First-principles data

Fe7Co4Ni3 [P4mm] by MACE-MPA-0 (machine-learned potential) => bulk modulus 186 GPa